Calculated properties

formula  space group  system  theory  remark  activation energy for Si-vacancy-mediated diffusion at equilibrium under Nb-rich conditions, referenced to the most stable site [eV]  equilibrium activation energy for diffusion by the Si vacancy mechanism, relative to its most stable site (Si-rich limit) [eV]
NbSi2 (niobium disilicide)  #180  Cu impurity, chemical potentials bounded by the elemental phases or spontaneous vacancy formation, competing compounds not considered  optB86b-vdW on r²SCAN geometries  the same calculation in r2SCAN missed its lab check  2.50  3.30